We ran r2SCAN on r2SCAN+rVV10 geometries on a surface Ir atom (bonded to 9 Ir, and to I of the adsorbate; level with the adsorbate-free surface's top heavy atom; one of 3 alike) beside reacted HI (split into I (on Ir) and H (on Ir)) on uncovered (111) face of iridium (adsorption density 0.98 nm⁻²) (remark: other products may be lower) and found that its Bader charge of Ir (ground state) is -0.06 e and its Bader charge of Ir (with the core hole, counting its charge) is -0.20 e.